Calculated properties

[r²SCAN] Pd at the fcc Cu Σ9 (221)[1-10] symmetric tilt GB, substitutional at a Cu site 1.6 Å from the GB plane, one solute per 0.77 nm² (remark: this method missed its lab check): segregation energy relative to a substitutional site in bulk Cu (negative = favorable segregation) = -0.11 eV